Within HSE06 on r²SCAN geometries, an O atom (bonded to 1 In and 2 Ga; to 1 In, 2 Ga and 1 Zn without the defect; 3.18 Å from the defect) at an O vacancy (charge +2; the missing O was bonded to 2 In, 1 Ga and 1 Zn; nearest metals Ga at 2.1 Å, In at 2.4 Å, Zn at 2.6 Å, In at 2.8 Å and Zn at 3.2 Å) in am-InGaZnO4 (remark: such values missed their lab check; a learned potential made the glass; includes a lasting rearrangement of the glass) is found to have a quadrupole coupling C_Q of ¹⁷O of 4.12 MHz.